Simulation summary

When wurtzite GaN with Mg on 4.17% of the cation sites and Hf on 4.17% of the cation sites (stress-free, one quasi-random Ga44Mg2Hf2N48 cell) is calculated with GGA-PBEsol (remark: not checked against measurements), the ε_⊥^S (static, E ⊥ c) is 10.25 and the ε_∥(0) for E ∥ c at fixed strain is 11.58. When rutile TiO2 with 1 Ti replaced by Hf in a supercell of 8 formula units (epitaxial (001) film, -2% in-plane biaxial strain, C2/m symmetry) is calculated with GGA-PBEsol (remark: not checked against measurements), the theoretical electronic band gap is 1.98 eV. When YNiAl4 [Cmcm, orthorhombic] (crystal structure from r2SCAN, cell edges a, c, b in order of increasing length) is calculated with HSE06 + Boltzmann transport with a constant relaxation time (remark: the same calculation in r2SCAN missed its lab check on Hall coefficients for a constant mean free path; so anisotropic that a polycrystal's value can lie far from the mean), the ordinary low-field Hall coefficient R_H for B ∥ a at 295 K (negative for electrons) is 2.10 ×10⁻¹⁰ m³/C, the low-field Hall coefficient R_0 for H ∥ b at T = 295 K is 0.771 ×10⁻¹⁰ m³/C, the low-field ordinary R_H (295 K, H ∥ c) is 1.24 ×10⁻¹⁰ m³/C and the ordinary R_H at 295 K (low-field limit, directional average, negative if electron-like) is 1.37 ×10⁻¹⁰ m³/C. We ran B3LYP-D4/C-PCM on the second intermediate of Ti-O bond breaking in the aqueous etching of TiO2 by HF (modeled with the Ti(OH)3-OTi(OH)3 cluster) (3 further explicit waters, etchant at 1 mol/L, a path on which the metal first binds the new group; at this point: with the bond whole and a new group other than water on the metal) and found that its Ti-O bond distance (bond to the leaving group) is 1.996 Å, its interatomic distance between Ti and F in the new bond is 1.857 Å and its ∠(new ligand–central atom–leaving group) is 144 deg. When the reaction OH* + EtSH → SEt* + H2O (surface group's replacement) on OH-covered a-SiO2 with 4.1 OH nm⁻² (1.45 nm² surface cell) is calculated with rev-vdW-DF2//r2SCAN+rVV10 (remark: not checked against measurements; one patch of a glass that a learned potential made), the activation barrier relative to the adsorbed state is 1.79 eV, the apparent activation energy (TS relative to the separated reactants) is 1.03 eV and the reverse reaction barrier relative to the adsorbed product state is 0.81 eV. When the gas-phase reaction CuO → Cu + O is calculated with a collision-limit estimate on ωB97M(2)//PBE0-D3(BJ) with Lindemann falloff (remark: not checked against measurements), the log10(k_max / s⁻¹) at 300 °C in 100 Pa N2, with k_max an upper bound on the rate constant is -18.7. When amorphous gallium zinc oxide (Ga:Zn = 2:1 in atomic ratio) with interstitial hydrogen (q = -1, d(H–Ga) = 1.54 Å, d_min(H···O) = 2.80 Å) is calculated with r²SCAN (remark: a learned potential made the glass; this method's wavenumbers just missed their lab check), the highest H vibrational frequency in the harmonic approximation is 1980 1/cm and the Bader charge on H is -0.36 e. When the electron-attachment-induced dissociation of vapor-phase CH2FCH=CH2 into CH2FCHCH⁻ and neutral H (parent molecule: 3-fluoropropene) is calculated with CCSD(T)//ωB97X-D3(BJ) (remark: not checked against measurements), the thermodynamic threshold energy at 0 K is 3.54 eV.